Formula  Symmetry  System  Functional  Remark  Result
orthorhombic MgZnSeS  Pna21, orthorhombic  -  r2SCAN+D3(BJ)  doubtful: it includes the strain energy of another functional's geometry  formation energy -1.25 eV per atom
orthorhombic Na2LiO9  Imm2, orthorhombic  -  SevenNet-0 (machine-learned potential)  doubtful: it relaxed to a cell whose proportions differ from the given one's by over 8%  bulk elastic modulus 25 GPa
orthorhombic SrYLiSe3  Cmcm, orthorhombic  -  PET-MAD-S 1.6 (machine-learned potential)  -  formation energy -2.08 eV per atom
trigonal VSiGe  P3212, trigonal  -  MACE-MPA-0 (machine-learned potential)  -  formation energy -0.30 eV per atom
cubic VFeCoGa  F-43m, cubic  under biaxial strain of +0.8% in the (001) plane  PBEsol  -  wavenumber of the lowest-lying optical phonon at the Brillouin zone centre (negative if imaginary) 206.0 cm-1
monoclinic zirconium titanate (ZrTiO4)  C2, monoclinic  under biaxial strain of +1.5% in the (001) plane  PET-MAD-S 1.6 (machine-learned potential)  -  cell volume per atom 13.1 Å^3/atom
Y3AuAl3Si2  P-62m  -  PBEsol  -  bulk elastic modulus 96 GPa
cubic NiAl2  Fm-3m, cubic  -  OFR2  -  formation energy -0.46 eV per atom
tetragonal Sr2GaO4  I4/mmm, tetragonal  -  PBEsol  -  bulk elastic modulus 114 GPa
triclinic SbPO2F6  P-1, triclinic  -  PBEsol+D3(BJ)  doubtful  harmonic average of the effective mass of holes over crystal directions 8.885 mₑ
trigonal Mg3Zn2  P-3m1, trigonal  -  PET-MAD-S 1.6 (machine-learned potential)  -  wavenumber of the lowest-lying optical phonon at the Brillouin zone centre (negative if imaginary) 112.3 cm-1
SrZnSi  I41md  -  PBEsol  -  cell volume per atom 22.9 Å^3/atom